Simulation summary

Q: What does HSE06 on r2SCAN+rVV10 geometries give for a monolayer of AlInSe₃ adopting the α-In₂Se₃ structure, layer sequence Se–In–Se–Al–Se from top to bottom (reference: polar form with bottom tetrahedral metal, AbCaB configuration with both cations octahedral and the middle anion centred, at the polar form's lattice constant) (remark: not checked against measurements)?
A: The total-energy difference E − E(polar) is 353.05 meV per 5-atom cell.

Task: estimate the r2SCAN+rVV10 result for an α-In₂Se₃-structured Ga₂Te₃ single layer (in a form that is polar, but stacked as AbBaC, on the polar form's lattice) (remark: not checked against measurements; the gap closes away from the polar form, so it's sensitive to the k-mesh; the polar form is unstable).
Answer: total-energy difference E − E(polar) 13.82 meV per 5-atom cell

Q: What does r2SCAN give for α-In₂Se₃-type AlInSe₂Te monolayer, atomic planes Se/Al/Te/In/Se from bottom to top (the polar form is the one with its fourfold metal below, in a form with sixfold metals and the middle anion off-centre, on the polar form's lattice) (remark: not checked against measurements)?
A: The total-energy difference E − E(polar) is 35.15 meV per 5-atom cell.

Task: estimate the LDA result for an α-In₂Se₃-type monolayer of Al₂SeTe₂ (Se-Al-Te-Al-Te from the bottom) (reference: polar form with bottom tetrahedral metal, reversed-polarization form at its own equilibrium lattice constant) (remark: not checked against measurements; rough, as the gap is nearly or fully closed; the gap closes away from the polar form, so it's sensitive to the k-mesh).
Answer: total-energy difference E − E(polar) 76.64 meV per 5-atom cell